According to PBEsol, neutral H in an interstitial position in Hf6TiC7 (R-3m, rhombohedral) (42-atom cell, μi = μi(pure element)) (remark: doubtful: it relaxed to a cell whose proportions differ from the given one's by over 8%) has a ΔEf of 0.38 eV.
At the PBEsol level, a neutral Ca-on-Sn antisite defect in Ca3Al4Sn2 (P31m, trigonal) (simulation box of 54 atoms) shows an average DOS within approximately ±0.4 eV of the Fermi level of 0.371 states/eV per atom.